Calculated properties

formula	space group	system	theory	remark	result
monoclinic Ga$_{2}$O$_{3}$	-	Ca–vacancy complex (Ca$_\text{Ga}$–V$_\text{O}$), charge 0, spin 1/2, on the O site with 3 Ga at a mean 1.91 Å and the Ga site with 6 O at a mean 2.00 Å, about C1 symmetry, nucleus: O with 3 Ga at 1.86 to 1.92 Å, 3.5 Å from the atom with the most spin	DD-PBE0 on HSE06 geometries	this charge is never the stable one	Fermi contact hyperfine coupling a$_{iso}$ of ¹⁷O -17.0 MHz; axial component of the ¹⁷O hyperfine tensor, (A∥ − A$_{iso}$)/2 -2.09 MHz; ¹⁷O NQCC 7.04 MHz; Voronoi spin population of the atom 0.020 electrons
monoclinic ZrO$_{2}$	P2$_{1}$/c	C–Si complex (C$_\text{O}$–Si$_\text{Zr}$), charge +3, spin 1/2, on the O site with 3 Zr at a mean 2.09 Å, about C1 symmetry, nucleus: O with 1 C at 1.33 Å and 2 Zr at 2.13 to 2.35 Å, 1.33 Å from the atom with the most spin	HSE	-	Fermi contact hyperfine coupling a$_{iso}$ of ¹⁷O -17.5 MHz; axial component of the ¹⁷O hyperfine tensor, (A∥ − A$_{iso}$)/2 -21.4 MHz; ¹⁷O NQCC -7.32 MHz; EFG asymmetry parameter η 0.47; Voronoi spin population of the atom 0.125 electrons; s contribution to the site's PAW-sphere spin magnetisation 0.003 electrons
o-HfO$_{2}$	Pca2$_{1}$	Ta–Y complex (Ta$_\text{Hf}$–Y$_\text{Hf}$), charge -1, spin 1/2, about C1 symmetry, nucleus: O with 1 Ta at 2.05 Å and 2 Hf at 2.12 to 2.15 Å, 2.05 Å from the atom with the most spin	HSE	the electron may be partly the host's own	Fermi contact hyperfine coupling a$_{iso}$ of ¹⁷O 3.70 MHz; axial component of the ¹⁷O hyperfine tensor, (A∥ − A$_{iso}$)/2 -4.24 MHz; ¹⁷O NQCC 2.70 MHz; EFG asymmetry parameter η 0.22; Voronoi spin population of the atom 0.043 electrons; p-projected spin magnetization within the atom's PAW sphere 0.006 electrons
rutile (TiO$_{2}$)	-	substitutional Ru impurity at the Ti site (Ru$_\text{Ti}$), charge +1, spin 3/2, about D2h symmetry, nucleus: O with 1 Ru at 1.93 Å and 2 Ti at 2.00 to 2.02 Å, 1.93 Å from the atom with the most spin, mean of 4 alike	r2SCAN on HSE06 geometries	in a test radical the isotropic part was over 25% off the all-electron value	Fermi contact hyperfine coupling a$_{iso}$ of ¹⁷O -6.72 MHz; axial component of the ¹⁷O hyperfine tensor, (A∥ − A$_{iso}$)/2 4.67 MHz
cubic Y$_{2}$O$_{3}$	-	Al–Al complex (Al$_\text{Y}$–Al$_\text{Y}$), charge +1, spin 1/2, on the Y site with 6 O at a mean 2.28 Å and the Y site with 6 O at a mean 2.28 Å, about C1 symmetry, nucleus: O with 1 Al at 1.97 Å and 2 Y at 2.50 to 2.52 Å, with the most spin	DD-PBE0 on HSE06 geometries	a lower, rearranged state exists	Fermi contact hyperfine coupling a$_{iso}$ of ¹⁷O -49.9 MHz; axial component of the ¹⁷O hyperfine tensor, (A∥ − A$_{iso}$)/2 -126 MHz; ¹⁷O NQCC -13.9 MHz; Voronoi spin population of the atom 0.847 electrons
HfZrO4	Pc	Ti on Hf's site next to interstitial H, polar orthorhombic phase, Hf and Zr in alternate (001) planes, charge -2, spin 1/2, about C1 symmetry, nucleus: O with 2 Zr at 2.10 to 2.22 Å, 1 Ti at 2.14 Å and 1 Hf at 2.25 Å, 2.14 Å from the atom with the most spin	HSE	-	Fermi contact hyperfine coupling a$_{iso}$ of ¹⁷O 2.56 MHz; axial component of the ¹⁷O hyperfine tensor, (A∥ − A$_{iso}$)/2 -1.19 MHz; ¹⁷O NQCC -1.63 MHz; EFG asymmetry parameter η 0.11; Voronoi spin population of the atom 0.006 electrons; p-projected spin magnetization within the atom's PAW sphere -0.004 electrons
α-quartz GeO$_{2}$	P3$_{1}$21	Hf–N complex (Hf$_\text{Ge}$–N$_\text{O}$), charge +1, spin 1, about C1 symmetry, nucleus: O with 1 Ge at 1.74 Å and 1 Hf at 1.92 Å, 2.76 Å from the atom with the most spin	r2SCAN on HSE06 geometries	in a test radical the isotropic part was over 25% off the all-electron value	Fermi contact hyperfine coupling a$_{iso}$ of ¹⁷O -7.47 MHz; axial component of the ¹⁷O hyperfine tensor, (A∥ − A$_{iso}$)/2 -3.89 MHz
α-Al$_{2}$O$_{3}$	R-3c	C–Mg complex (C$_\text{Al}$–Mg$_\text{Al}$), charge +3, spin 3/2, about C1 symmetry, nucleus: O with 4 Al at 1.88 to 2.07 Å, 4.46 Å from the atom with the most spin	PBEsol on HSE06 geometries	the ground state is unsure	Fermi contact hyperfine coupling a$_{iso}$ of ¹⁷O -6.25 MHz; axial component of the ¹⁷O hyperfine tensor, (A∥ − A$_{iso}$)/2 -12.7 MHz; ¹⁷O NQCC -2.23 MHz; Voronoi spin population of the atom 0.237 electrons
zircon-type HfSiO$_{4}$	-	substitutional Ge impurity at the Hf site (Ge$_\text{Hf}$), charge +1, spin 1/2, about C1 symmetry, nucleus: O with 1 Si at 1.68 Å, 1 Ge at 1.93 Å and 1 Hf at 2.37 Å, 2.62 Å from the atom with the most spin	DD-PBE0 on HSE06 geometries	-	Fermi contact hyperfine coupling a$_{iso}$ of ¹⁷O -6.70 MHz; axial component of the ¹⁷O hyperfine tensor, (A∥ − A$_{iso}$)/2 -3.48 MHz; Voronoi spin population of the atom 0.017 electrons
wurtzite ZnO	-	Ag–Mg complex (Ag$_\text{Zn}$–Mg$_\text{Zn}$), charge 0, spin 1/2, about C1 symmetry, nucleus: O with 1 Mg at 1.92 Å, 2 Zn at 1.97 to 1.99 Å and 1 Ag at 2.09 Å, 2.09 Å from the atom with the most spin	PBEsol on HSE06 geometries	-	Fermi contact hyperfine coupling a$_{iso}$ of ¹⁷O -9.06 MHz; axial component of the ¹⁷O hyperfine tensor, (A∥ − A$_{iso}$)/2 -19.9 MHz; ¹⁷O NQCC -2.36 MHz; Voronoi spin population of the atom 0.125 electrons
MgO	Fm-3m	Sc on Mg's site next to a vacancy of O, charge 0, spin 1/2, about C2v symmetry, nucleus: O with 5 Mg at 2.07 to 2.11 Å and 1 Sc at 2.25 Å, 2.25 Å from the atom with the most spin	PBEsol on HSE06 geometries	-	Fermi contact hyperfine coupling a$_{iso}$ of ¹⁷O 1.09 MHz; axial component of the ¹⁷O hyperfine tensor, (A∥ − A$_{iso}$)/2 -1.79 MHz; ¹⁷O NQCC -0.28 MHz; Voronoi spin population of the atom 0.018 electrons
ZnGaInO$_{4}$	P2/m	oxygen divacancy (V$_\text{O}$–V$_\text{O}$), Ga and Zn ordered in rows, charge +1, spin 1/2, on the O site with 3 In and 1 Zn at a mean 2.12 Å and the O site with 3 In and 1 Zn at a mean 2.12 Å, about C2h symmetry, nucleus: O with 1 Ga at 1.94 Å and 3 In at 2.19 to 2.24 Å, 2.19 Å from the atom with the most spin, mean of 4 alike	HSE	this charge is never the stable one	Fermi contact hyperfine coupling a$_{iso}$ of ¹⁷O -20.7 MHz; axial component of the ¹⁷O hyperfine tensor, (A∥ − A$_{iso}$)/2 -2.54 MHz; ¹⁷O NQCC -1.54 MHz; EFG asymmetry parameter η 0.36; Voronoi spin population of the atom 0.020 electrons; s contribution to the site's PAW-sphere spin magnetisation 0.003 electrons
hexagonal La$_{2}$O$_{3}$	P-3m1	Zr–vacancy complex (Zr$_\text{La}$–V$_\text{O}$), charge -2, spin 3/2, on the O site with 4 La at a mean 2.39 Å, about C3v symmetry, nucleus: O with 4 La at 2.35 to 2.43 Å, 2.39 Å from the atom with the most spin, mean of 6 alike	DD-PBE0 on HSE06 geometries	-	Fermi contact hyperfine coupling a$_{iso}$ of ¹⁷O -0.48 MHz; axial component of the ¹⁷O hyperfine tensor, (A∥ − A$_{iso}$)/2 -0.65 MHz; ¹⁷O NQCC 0.59 MHz; Voronoi spin population of the atom 0.047 electrons
rutile SnO2	P42/mnm	Au on Sn's site, charge 0, spin 1/2, about C2h symmetry, nucleus: O with 1 Au at 2.03 Å and 2 Sn at 2.07 to 2.10 Å, 2.03 Å from the atom with the most spin, mean of 2 alike	r2SCAN on HSE06 geometries	in a test radical the isotropic part was over 25% off the all-electron value	Fermi contact hyperfine coupling a$_{iso}$ of ¹⁷O -18.4 MHz; axial component of the ¹⁷O hyperfine tensor, (A∥ − A$_{iso}$)/2 -5.31 MHz
ZrSiO4	I41/amd	F on O's site next to F on O's site, charge +1, spin 1/2, about C2 symmetry, nucleus: O with 1 Si at 1.63 Å and 2 Zr at 2.16 to 2.24 Å, 2.24 Å from the atom with the most spin, mean of 2 alike	r2SCAN on HSE06 geometries	this charge is never the stable one; in a test radical the isotropic part was over 25% off the all-electron value	Fermi contact hyperfine coupling a$_{iso}$ of ¹⁷O 0.86 MHz; axial component of the ¹⁷O hyperfine tensor, (A∥ − A$_{iso}$)/2 -0.50 MHz
quartz (SiO$_{2}$)	P3$_{2}$21	S–vacancy complex (S$_\text{O}$–V$_\text{Si}$), charge +1, spin 1/2, about C1 symmetry, nucleus: O with 1 S at 1.57 Å and 1 Si at 1.66 Å, 1.57 Å from the atom with the most spin	DD-PBE0 on HSE06 geometries	this charge is never the stable one	Fermi contact hyperfine coupling a$_{iso}$ of ¹⁷O -1.56 MHz; axial component of the ¹⁷O hyperfine tensor, (A∥ − A$_{iso}$)/2 -10.8 MHz; ¹⁷O NQCC -9.26 MHz; Voronoi spin population of the atom 0.056 electrons